DFT results

When the (116) surface plane of Ni9SiTe2 (I4/mmm, #139) (spin-paired calculation) is calculated with r2SCAN, the γ_surf is 1.19 J/m2.
We ran r2SCANh on Zr2RbN3 (I4/mmm, #139) and found that its net magnetic moment μ is 0.00 μ_B/atom.